DFT results

Formula  Space group  Case  Functional  Closest Br-W contact [Å]  Closest Br-C contact [Å]  Distance from Br to the nearest ideal C lattice site (vacant) [Å]
WC  P-6m2  Br trapped at a vacancy of C, Br next to 6 W and 8 C  DFT (r2SCAN)  2.36  2.85  0.00